Simulation summary

| compound | space group | case | theory | remark | result | measured |
|---|---|---|---|---|---|---|
| AlIn₃N₄ | Pm3̄m, no. 221 | - | rVV10 | doubtful: it includes the strain energy of another functional's geometry | excess enthalpy over a mechanical mixture of Fm3̄m AlN and Fm3̄m InN 191.6 meV/atom | - |
| InGaPAs | R3m, no. 160 | (112̄0) face, 6.2 Å slab | LDA | - | ionization energy 5.3 eV | - |
| Mg₂CdZnO₄ | P4/mmm, no. 123 | - | MACE-MPA-0 (machine-learned potential) | - | E_form -2.0 eV/atom | - |
| Zn₂STe | R3m, no. 160 | (112̄0) face, 4.0 Å slab | revTPSS | - | ionization energy 5.7 eV | - |
| Be₂Cd₃S₄Te | I4̄m2, no. 119 | - | PET-OMAD-S (machine-learned potential) | - | volume per atom 21 Å^3/atom | - |
| WMoSi₄ | C2/m, no. 12 | - | GGA-PBE | - | density of states N(E) averaged over approximately EF ± 0.4 eV 0.120 states/eV per atom | - |
| delta-WN | P6̄m2, no. 187 | (112̄0) face, 8.5 Å slab | r²SCAN | - | γ_surf 1.8 J/m2 | - |
| B2 CoAl | Pm3̄m, no. 221 | molybdenum dopant on an aluminum site (MoAl), on 1 of 16 sublattice sites | GGA-PBEsol | - | density of states N(E) averaged over approximately EF ± 0.4 eV 0.644 states/eV per atom; near-EF spin polarization 13.33 %; largest atomic spin magnetic moment 0.193 Bohr magnetons | - |
| millerite-type NiSe | - | (112̄0) face, 14.8 Å slab | GGA-PBE | - | density of states N(E) averaged over approximately EF ± 0.2 eV 0.510 states/eV per atom | - |
| Al3In3P4As2 | Cm | - | GGA-PBE | - | harmonic average of the effective mass of holes over crystal directions 0.233 mₑ; excess enthalpy over a mechanical mixture of Cm In₃P₂As and Cm Al₃P₂As 20.83 meV/atom | - |
| SnSi₃ | P3m1, no. 156 | (112̄0) face, d_slab = 8.0 Å, hydrogen termination | GGA-PBEsol | - | ionization energy 4.8 eV | - |
| Ga3AlAs4 | P3m1 | (11-20) surface, 10.0 Å film | HSE06+D3(BJ) | - | ionization energy 5.6 eV | - |
| ferroelectric orthorhombic ZrO₂ | - | (1 0 0) face, 10.6 Å slab | GGA-PBEsol | - | CBM depth below vacuum 3.4 eV | ZrO2 (phase not stated): electron affinity = 2.5 eV |
| MnP-type PdSi | - | (0 1 0) face, 3.4 Å slab | GGA-PBEsol | - | ⟨dNN⟩ 2.327 Å; separation of the film's two opposite outermost atomic planes 1.405 Å; minimum distance between any two atoms 2.327 Å | - |
| HfTiO4 | P-421m | (100) surface, 7.1 Å film | SevenNet-0 (machine-learned potential) | - | γ_surf 0.9 J/m2 | - |
| spinel Hf₃N₄ | - | neutral vacancy on the hafnium sublattice (VHf) (6-fold site), 28 atoms/cell | r²SCAN | doubtful: the moment doesn't fit the electron count, so bands are partly filled on this k-mesh | net spin magnetization integrated over the cell 3.893 Bohr magnetons; largest atomic spin magnetic moment 0.373 Bohr magnetons | - |
| Ti8Mn4BeOs3 | Pm-3m | - | PET-OMat-S (machine-learned potential) | - | volume per atom 14 Å^3/atom | - |
| HfZrSnS₆ | - | nanosheet | optB88-vdW | - | ionization energy 6.8 eV | - |
| In₂Ga₂AlP₅ | Imm2, no. 44 | (0 1 0) face, 7.9 Å slab | GGA-PBEsol | - | ⟨dNN⟩ 2.381 Å; separation of the film's two opposite outermost atomic planes 6.506 Å; minimum distance between any two atoms 2.327 Å | - |
| Hf₂Sn₂S₃Te₄Se | Pm, no. 6 | - | SevenNet-0 (machine-learned potential) | doubtful: it includes the strain energy of another functional's geometry | E_form -0.7 eV/atom | - |
| CsNa2BO3 | Pmmn | (100) surface, 14.7 Å film | HSE06@PBE | - | calculated band gap 3.7 eV | - |
| thortveitite-type Y₂Si₂O₇ | - | neutral native yttrium interstitial (Yᵢ), 33 atoms/cell | r2SCAN+D3(BJ) | - | net spin magnetization integrated over the cell 1 Bohr magnetons; largest atomic spin magnetic moment 0.064 Bohr magnetons | - |
| Ga4YInAl4N10 | Pm | - | r²SCAN | - | calculated band gap 1.7 eV | - |
| MnFe₃ | P4/mmm, no. 123 | - | GGA-PBEsol | - | magnetization M 1.8 Bohr magnetons per atom | - |
| LaBiOSe₂ | P4/nmm, no. 129 | - | HSE06@PBE | - | calculated smallest direct gap 0.932 eV | - |
| Cr2TiS4 | C2/m | - | MACE-MPA-0 (machine-learned potential) | - | volume per atom 17 Å^3/atom | - |
| Ru₂PAs | Pmn2₁, no. 31 | (0 1 0) face, 16.9 Å slab | PW91 | doubtful: it includes the strain energy of another functional's geometry | γ_surf 1.7 J/m2 | - |
| LaYO₃ | P3m1, no. 156 | (112̄0) face, 5.7 Å slab | GGA-PBE | - | CBM depth below vacuum 1.4 eV | - |
| Cs4SnGeCl12 | R-3m | - | r²SCAN | - | E_form -1.7 eV/atom | - |
| Sn₂GeSTe₂ | P3m1, no. 156 | (112̄0) face, 4.2 Å slab | HSE | - | calculated band gap 1.5 eV | - |
| TiMo3S8 | P-6m2 | neutral Mo vacancy (site 1 of 2), 36-atom cell, from the pure elements | LDA | doubtful: it includes the strain energy of another functional's geometry | formation energy 7.2 eV | - |
| Cd₂GaTaP₄ | Pmm2, no. 25 | germanium dopant on a phosphorus site (GeP) (next to 2 Cd and 2 Ta), on 1 of 16 sublattice sites | GGA-PBEsol | - | a-axis length 3.896 Å; cell length b 7.963 Å; unit-cell edge length c 5.869 Å; average distance from the dopant site to its 4 nearest neighbors 2.659 Å; per-atom volume change ΔV/V0 -0.815 % | - |